With PBEsol+SOC, we obtain for TiVO4 (I-4m2) a net magnetic moment μ of 0.16 μB per atom.
Calculations on La4Ti3O12 (R-3) with LAK (remark: doubtful: it includes the strain energy of another functional's geometry) yield an enthalpy of formation of -3.73 eV per atom.
With LDA, we obtain for Na2PtC6N6 (P-31m) a calculated VBM–CBM gap of 5.66 eV.
With PET-OMat-S (machine-learned potential), we obtain for Ru4Ag2CuNi5 (Cm) (Cm order with 33% unlike pairs) an E_rel (reference: Cm ordering, 44% unlike pairs) of 2.262 meV per atom.
With r2SCAN0, we obtain for Cd3ZnS3Te (P3m1) a calculated minimum direct band gap of 1.545 eV.
Calculations on WPtNi2Al4 (R3m) (+0.75% uniaxial deformation along [11-20]) with r2SCAN+rVV10 yield an electronic DOS in a window of about ±0.2 eV centered on the Fermi energy of 0.517 states/eV per atom, a strain energy of 0.376 meV per atom and a uniaxial normal stress (compression negative) of 1.220 GPa.
Calculations on Au4In3Sn3Sb2 (R3m) (-0.5% biaxial strain parallel to (0001)) with HSE06 yield an electronic DOS in a window of about ±0.4 eV centered on the Fermi energy of 0.375 states/eV per atom.
Calculations on VMnFeIn (F-43m) with PBEsol (remark: doubtful) yield an enthalpy of formation of 0.10 eV per atom.
With LDA, we obtain for Sc3GeN (Pm-3m) (at 3 GPa) a calculated VBM–CBM gap of 0.00 eV.
With PBEsol, we obtain for Zr3CrSe6 (R-3) an electronic DOS in a window of about ±0.2 eV centered on the Fermi energy of 0.472 states/eV per atom, a spin polarization around the Fermi energy of 11.77 % and a maximum local spin moment of 2.681 μB.
With HSE06, we obtain for Mo4NbN4 (I4/m) (remark: doubtful: it includes the strain energy of another functional's geometry) an enthalpy of formation of -0.40 eV per atom.
Calculations on CdHg2S2Se (Cmc21) with TPSSh yield a calculated minimum direct band gap of 0.681 eV.
Calculations on Ba2TiTaO6 (Fm-3m) (under 3 GPa) with HSE06 yield an electronic DOS in a window of about ±0.2 eV centered on the Fermi energy of 0.164 states/eV per atom.
Calculations on TiW2Al2 (P4/mbm) with HSE12 yield an electronic DOS in a window of about ±0.2 eV centered on the Fermi energy of 0.154 states/eV per atom.
With r2SCAN, we obtain for SrAu4Bi4 (I4/m) an electronic DOS in a window of about ±0.2 eV centered on the Fermi energy of 0.336 states/eV per atom.
With HSE06, we obtain for Sc5Ag4Al (P4/mmm) (-0.75% biaxial strain parallel to (100)) an electronic DOS in a window of about ±0.2 eV centered on the Fermi energy of 0.534 states/eV per atom, a strain energy of 0.712 meV per atom and a mean in-plane normal stress in the tension-positive convention of -0.608 GPa.